Calculated properties

When gaseous InMe2F is calculated with PBE0-D3(BJ), the In-C bond length (central atom to ligand) is 2.132 Å, the In-F bond length (central atom to ligand) is 1.982 Å, the intrinsic atomic orbital (IAO) charge of the central In atom is 1.22 e and the Bader charge of the central In atom is 1.43 e. When a Ga atom (bonded to 5 O; to 4 O without the defect; 3.80 Å from the defect) at interstitial H (charge -1; as a hydroxyl; nearest metals In at 2.4 Å, In at 2.5 Å, Ga at 2.8 Å, In at 2.9 Å and In at 3.0 Å) in non-crystalline In-Ga oxide of metal composition In:Ga = 1:1 is calculated with r2SCAN meta-GGA (remark: such values missed their lab check; a learned potential made the glass; it may ionize in a larger cell; metals trap two of the electrons, and in HSE06 such forms are almost never as stable as charge +1; includes a lasting rearrangement of the glass), the ⁷¹Ga C_Q is 20.7 MHz and the EFG asymmetry parameter η is 0.81. We ran RPBE//r2SCAN+rVV10 on the etch step (*CH2)(*O)2SiF + CH3F(g) → (*O)2SiF2 + *CH2(CH3) (CH3F breaking the Si-C back bond; CH2 in place of one of the site's O neighbours) on α-cristobalite SiO2(101) with 4.9 single Si-OH groups per nm² (A = 1.63 nm² per surface cell) (remark: r2SCAN+rVV10 missed its lab check on barriers; the product probably lies well above its usual form) and found that its transition-state energy relative to the final state, ETS − EFS is 3.41 eV. We ran r2SCAN meta-GGA on polar orthorhombic (Pca21) ZrO2 with Ba on 6.25% of the cation sites and compensating vacancies on 3.12% of the O sites ((111) film at -2% biaxial strain, one quasi-random Zr30Ba2O62 cell, single domain, axis 1 the long one and 3 along the polarization as counted from fluorite) (remark: not checked against measurements) and found that its piezoelectric coefficient e33 is -2.26 C/m2, its piezoelectric coefficient e31 is -1.43 C/m2, its piezoelectric coefficient e32 is -2.81 C/m2, its piezoelectric coefficient e15 is -0.29 C/m2 and its piezoelectric coefficient e24 is 0.59 C/m2. We ran r2SCAN meta-GGA on sodium on a lattice site (NaSi) in diamond cubic Si (remark: may be far off, from a poor partition) and found that its QTAIM charge of the Na atom with the defect in the 0 charge state is 0.79 e. When the gas-phase reaction SiMe3(NC4H8) + HF → SiMe2F(NC4H8) + CH4 (NC4H8: pyrrolidino) is calculated with ωB97M(2)//PBE0-D3(BJ) (remark: not checked against measurements; the barrier from the reactants' complex may be much higher), the one-step activation enthalpy at 298 K relative to the separated reactants is 129.6 kJ mol⁻¹. When gaseous Ir(CO)(PF3)⁺ (singlet, cation of: carbonyl(trifluorophosphine)iridium) is calculated with ωB97X-D3(BJ), the Hirshfeld partial charge on iridium is 0.40 e, the carbonyl ligand Hirshfeld charge q(CO) is 0.18 e and the Hirshfeld charge on coordinated phosphorus trifluoride is 0.42 e. We ran RPBE//rev-vdW-DF2 on the splitting of surface-bound Si2H6 into 2 surface-bound SiH3 fragments on molybdenum(110) with a pre-existing silicon coverage of 10.7 atoms per nm² (lateral cell area: 1.12 nm²) (remark: the reactant is unbound in this method, so this means little) and found that its reaction barrier measured from the adsorbed reactant is 0.86 eV. We ran r2SCAN+rVV10 on a 0°-aligned H-MoTe2 bilayer undergoing interlayer slip from AbA BcB to AbA CaC (compressive normal stress of 4 GPa across the layers, letters run bottom to top, capital letters denote anions) (remark: not checked against measurements) and found that its lattice constant (fixed at the monolayer value) is 3.536 Å, its change in the electrostatic potential step (top vacuum minus bottom vacuum) is 205.3 mV, its switchable P_2D (half the absolute change in vertical dipole per area) is 0.909 pC/m, its potential energy barrier for sliding one layer over the other is 52.56 meV per unit cell, its interlayer sliding barrier per unit area is 4.853 meV/Å² and its interlayer shear strength is 1190 MPa. When the etch step (*N)2(*NH)SiCl + H2O(g) → (*N)2(*NH)Si(OH) + HCl(g) (H2O replacing Cl) on β-Si3N4(0001) with 6.0 Cl and 6.0 NH per nm² (1.50 nm² cell) is calculated with r2SCAN+rVV10 (remark: so low a frequency is only rough), the TS imaginary frequency (lower bound) is 124 1/cm. We ran HSE06 on r2SCAN geometries on an In atom (with a share of the trapped electrons; neighbours O at 2.16, 2.18, 2.32 and 2.36 Å; nearest metal In at 2.90 Å; 5.51 Å from the defect) at interstitial H (charge -1; as a hydroxyl; nearest metals In at 2.6 Å, In at 2.6 Å, Zn at 2.7 Å, Zn at 2.8 Å and Zn at 3.0 Å) in amorphous In-Ga-Zn-O (In:Ga:Zn = 2:1:2) (remark: such values missed their lab check, which had only other elements; a learned potential made the glass; it may ionize in a larger cell; metals trap two of the electrons, and in HSE06 such forms are almost never as stable as charge +1; includes a lasting rearrangement of the glass) and found that its ¹¹⁵In NQCC (C_Q) is 171 MHz and its EFG asymmetry parameter η is 0.80. We ran ωB97M-V//ωB97X-D3(BJ) on the gas-phase dissociative electron attachment e⁻ + Mo(O)H2 → MoH2⁻ + O (remark: not checked against measurements) and found that its 0 K thermochemical threshold energy is 5.33 eV.